Calculated properties

Formula  Symmetry  Theory  Result
ErCo(CN)₆  P6₃/mmc  r²SCAN  electrons per atom (filled shells, N 2p) 3.6; band centre from the valence band top (filled shells, N 2p) -2.32 eV
Ca₂AuP  R3m  HSE06  calculated least direct gap 1.05 eV; calculated band gap with spin-orbit coupling 0.53 eV; calculated least direct gap with spin-orbit coupling 0.90 eV